DFT results

FePt2Ni intermetallic (P4/mmm, tetragonal), biaxially strained by +1.5% in the (001) plane by WC -> density of states within about 0.2 eV of the Fermi level 0.840 states/eV per atom, mean Fermi velocity 3.293 10⁵ m/s, spin polarisation near the Fermi level -58.29 %, largest spin moment on one atom 3.234 μB
Zr5Ru4Co intermetallic (P4/mmm, tetragonal), P = 9 GPa by PBEsol (remark: doubtful) -> density of states within about 0.2 eV of the Fermi level 0.446 states/eV per atom
Au2GaSb2 (Cmc21) by HSE06 -> density of states within about 0.2 eV of the Fermi level 0.358 states/eV per atom
Ti2Fe3Al intermetallic (P4/mmm, tetragonal) by MS2 -> density of states within about 0.2 eV of the Fermi level 0.538 states/eV per atom
Nb2WCo4Pt intermetallic (Pmmm, orthorhombic) by LAK -> density of states within about 0.2 eV of the Fermi level 0.678 states/eV per atom
rock-salt NbC (Fm-3m) by SCAN -> density of states within about 0.2 eV of the Fermi level 0.352 states/eV per atom, mean Fermi velocity 8.420 10⁵ m/s
Ru7Co intermetallic (Fm-3m, cubic), biaxially strained by -1.6% in the (001) plane by WC -> density of states within about 0.2 eV of the Fermi level 1.046 states/eV per atom
SbSe (Imm2), -4.5% biaxial strain in the (010) plane by r2SCAN+D3(BJ) -> density of states within about 0.2 eV of the Fermi level 0.093 states/eV per atom, energy relative to the unstrained cell 52.75 meV/atom, mean in-plane stress, positive in tension -7.348 GPa
Fe4ZnGa3 intermetallic (R-3m, rhombohedral), uniaxial [1-100] strain of -0.8% by HSE06 -> density of states within about 0.2 eV of the Fermi level 0.252 states/eV per atom, spin polarisation near the Fermi level -27.04 %, largest spin moment on one atom 2.678 μB
AlB2-type plutonium diboride, [0001] axis strained by +3%, remaining dimensions unchanged by HSE06 (remark: not the ground state) -> density of states within about 0.2 eV of the Fermi level 0.496 states/eV per atom, spin polarisation near the Fermi level 14.77 %, largest spin moment on one atom 4.422 μB
A15 Cr3Pt (Pm-3n, cubic) by r2SCAN -> density of states within about 0.2 eV of the Fermi level 1.360 states/eV per atom
UCoGa intermetallic (P-62m, hexagonal), biaxially strained by +1.6% in the (0001) plane by optB88-vdW+SOC -> density of states within about 0.2 eV of the Fermi level 1.506 states/eV per atom, largest spin moment on one atom 1.084 μB, largest orbital moment on one atom, in size 1.104 μB
Cu2Al3 intermetallic (P-3m1, trigonal), biaxially strained by -0.8% in the (10-10) plane by PBEsol -> density of states within about 0.2 eV of the Fermi level 0.257 states/eV per atom, energy relative to the unstrained cell 1.127 meV/atom, mean in-plane stress, positive in tension -1.583 GPa
Mo2Co3Ni3 intermetallic (P-6m2, hexagonal), at the lattice parameters of Mo2Ru3Ni3 by r2SCAN-L -> density of states within about 0.2 eV of the Fermi level 1.181 states/eV per atom
PtCu6In intermetallic (P-6m2, hexagonal), P = 2.5 GPa by r2SCAN -> density of states within about 0.2 eV of the Fermi level 0.325 states/eV per atom
cobalt platinum titanium silicide (CoPtTi2Si4) (Pm, monoclinic) by r2SCAN -> density of states within about 0.2 eV of the Fermi level 0.536 states/eV per atom